First-principles data

LDA gives zinc replacing palladium (ZnPd) (12-fold site) in Pd5InGe in No. 123 (1 in 20) a density of states within about 0.4 eV of the Fermi energy of 0.255 states/eV per atom. LDA predicts that Sr2MgZn in P4/mmm has a density of states within about 0.2 eV of the Fermi energy of 0.768 states/eV per atom and a ⟨v_F⟩ of 4.198 10⁵ m/s.